Simulation summary

DFT-r2SCAN run on AuTaS2 (space group P-6m2) finished: EFG Vzz (Au) = -39.3 ×10²¹ V/m², quadrupole asymmetry parameter for gold = 0.00, absolute value of the nuclear quadrupole coupling constant of gold = 520 MHz, highest-frequency Au NQR line = 260 MHz
HSE06 with spin–orbit coupling run on BC8 Si finished: number density of carriers of each sign without doping at room temperature = 1.4e+19 per cm³, number density of carriers of each sign without doping at 600 K = 2.9e+19 per cm³, number density of carriers of each sign without doping at 900 K = 5e+19 per cm³
DFT-r2SCAN run on Zr2CoIr (space group Amm2) finished: magnon bandwidth = 357 meV, maximum magnon velocity v_max = 59 km/s
HSE06 with spin–orbit coupling run on rhombohedral Bi6GeTe10 (space group R-3m, #166), p-type transport finished: S at carrier concentration 1e+18 cm⁻³ and T = 900 K = -8 uV/K
r2SCAN with spin–orbit coupling run on tetragonal Ca4SbAsO (space group I4mm, #107) finished: intrinsic a-axis conductivity per unit relaxation time (σa/τ) at T = 600 K = 7.7e-06 ×10¹⁸ per Ω m s, σc/τ (undoped, 600 K) = 1.7e-06 ×10¹⁸ per Ω m s
r2SCAN+rVV10 run on Ca4SiN (space group Cmcm) finished: 3p orbital population per Si atom (occupied states) = 4.3, DOS-weighted average of E − E_VBM over occupied Si 3p states = -1.21 eV, 2p orbital population per N atom (occupied states) = 4.9, DOS-weighted average of E − E_VBM over occupied N 2p states = -2.30 eV
DFT-r2SCAN run on tetragonal MnPdCuAu (space group I-4m2, #119) finished: EFG Vzz (Au) = 10.3 ×10²¹ V/m², quadrupole asymmetry parameter for gold = 0.00, absolute value of the nuclear quadrupole coupling constant of gold = 136 MHz, highest-frequency Au NQR line = 68.2 MHz
r2SCAN shifted to the HSE06 gap run on monoclinic K3Ca(AsO4)2 (space group C2/m, #12) finished: Abbe number Vd = 7.5
DFT-r2SCAN run on orthorhombic Ti2IrPt5 (space group Pbam, #55) finished: EFG Vzz (Ir) = -5.45 ×10²¹ V/m², quadrupole asymmetry parameter for iridium = 0.18
r2SCAN with spin–orbit coupling run on tetragonal Mn2Pt9Sn (space group P4/mmm, #123) finished: magnetocrystalline anisotropy coefficient = 1.47 MJ/m³, MCA energy = 0.85 meV per magnetic atom, anisotropy field = 6.1 T, hardness parameter κ = 2.25, upper limit of the energy product = 72 kJ/m³
DFT-r2SCAN run on tetragonal Mg5Pd2AuIn2 (space group P4/mbm, #127) finished: absolute value of the nuclear quadrupole coupling constant of gold = 57.5 MHz, highest-frequency Au NQR line = 28.7 MHz
r2SCAN with spin–orbit coupling run on trigonal VW2Se4S2 (space group P3m1, #156) finished: local orbital moment on V for spin quantisation along the c axis = -0.009 Bohr magnetons
DFT-r2SCAN run on cubic Rb3Hg4F12 (space group Im-3, #204) finished: EFG Vzz (Hg) = 6.92 ×10²¹ V/m², quadrupole asymmetry parameter for mercury = 0.00
r2SCAN with spin–orbit coupling run on monoclinic Hf2ZrSe6 (space group C2/m, #12) (remark: The undoped crystal's own electrons and holes change the coefficient by 10 μV/K or more up to 10¹⁸ per cm³ at 600 K and up to 10¹⁹ at 900 K, and the second set's often at heavier doping and lower temperature too. Those values hang on the gap, and on giving electrons and holes the same relaxation time. r2SCAN usually makes a gap too narrow. HSE06 gives these bands a gap of 0.77 eV) finished: intrinsic Seebeck coefficient at 600 K = -4 uV/K
r2SCAN with HSE06 band edges run on HfTiO4 (space group P-1), Nb on Ti's site, in the growth that favours it most finished: energy of formation for net charge +1 with the electron chemical potential at the VBM = -3.42 eV, energy of formation for net charge 0 with the electron chemical potential at the VBM = 0.70 eV
r2SCAN with HSE06 band edges run on CsOH·2H2O (space group Pca21), Ba on Cs's site, site 4a at 0.15 0.4 0.39, in the growth that favours it most (remark: further charges may be stable) finished: formation energy for EF in the middle of the band gap = 0.64 eV
r2SCAN with spin–orbit coupling run on Na2MnSe3 (space group C2/m) finished: orbital moment per Mn atom for M ∥ [0.69 0 1] = 0.029 Bohr magnetons
r2SCAN with HSE06 band edges run on orthorhombic BaNiO2 (space group Cmcm, #63), Y atom occupying a Ba lattice site, in the growth that favours it most (remark: further charges may be stable) finished: energy of formation for net charge +1 with the electron chemical potential at the VBM = 0.59 eV
r2SCAN with HSE06 band edges run on Ca2GeSiN4 (space group I-4), P on Si's site, in equilibrium with the phases into which the crystal would decompose finished: formation energy for EF in the middle of the band gap = 0.97 eV
r2SCAN+rVV10 shifted to the HSE06 gap run on orthorhombic Cs2CrVS4 (space group Fddd, #70) finished: direct-transition absorption coefficient α(589 nm) = 14 per μm
DFT-r2SCAN run on monoclinic Ca3Pu2TiN6 (space group Cm, #8) finished: cohesive energy Ec = 5.32 eV per atom, density ρ = 7.33 g/cm³
r2SCAN with spin–orbit coupling run on V4Cr (space group R-3m) finished: magnetocrystalline anisotropy coefficient = -0.039 MJ/m³, MCA energy = -0.0032 meV per magnetic atom
r2SCAN with spin–orbit coupling run on CsCl-type MnRh finished: m_orb(Mn) for M ∥ [1 −1 −1] = 0.018 Bohr magnetons, m_orb(Rh) for M ∥ [1 −1 −1] = -0.006 Bohr magnetons, m_orb(Mn) for M ∥ [110] = 0.021 Bohr magnetons, m_orb(Rh) for M ∥ [110] = 0.016 Bohr magnetons
DFT-r2SCAN run on cubic CuSc5Se8 (space group F-43m, #216) finished: polaron mass for electrons = 0.87 mₑ
HSE06 with a spin-orbit shift run on monolayer GeBi2Te4 stacked on monolayer copper tungsten sulfide finished: computed band gap Eg of Cu2WS4 = 2.485 eV, computed band gap Eg of GeBi2Te4 = 0.532 eV
DFT-r2SCAN run on tetragonal CaFeAuP (space group P4/nmm, #129) finished: EFG Vzz (Au) = 45.0 ×10²¹ V/m², quadrupole asymmetry parameter for gold = 0.07, absolute value of the nuclear quadrupole coupling constant of gold = 596 MHz, highest-frequency Au NQR line = 298 MHz
DFT-r2SCAN run on WIr (space group P4/mmm), 193Ir Mössbauer spectrum finished: ΔEQ(Ir) = -0.82 mm/s, EFG Vzz (Ir) = -5.33 ×10²¹ V/m², quadrupole asymmetry parameter for iridium = 0.00
r2SCAN with HSE06 band edges run on wurtzite ZnO, Al atom occupying a Zn lattice site (remark: further charges may be stable) finished: (1+/0) defect level above the top of the valence band = 2.49 eV [lab value: ZnO (wurtzite, P63mc): defect level below the conduction band 53 meV (for Al, donor, Zn site)]
DFT-r2SCAN run on Sr2Ni2Ir (space group Immm) finished: EFG Vzz (Ir) = -9.11 ×10²¹ V/m², quadrupole asymmetry parameter for iridium = 0.53, absolute value of the nuclear quadrupole coupling constant of iridium = 180 MHz, highest-frequency Ir NQR line = 93.9 MHz
HSE06 with spin–orbit coupling run on hexagonal BaZnSi (space group P6_3/mmc, #194) finished: intrinsic Seebeck coefficient at 600 K = 0 uV/K, intrinsic Seebeck coefficient at 900 K = 0 uV/K
DFT-r2SCAN run on hexagonal Sc3Mg3Pd2Au (space group P-62m, #189), 197Au Mössbauer resonance finished: ΔEQ(Au) = 1.13 mm/s, EFG Vzz (Au) = 10.7 ×10²¹ V/m², quadrupole asymmetry parameter for gold = 0.00
r2SCAN+rVV10 shifted to the HSE06 gap run on Ba2N2S (space group C2/c) finished: direct-transition absorption coefficient α(589 nm) = 39 per μm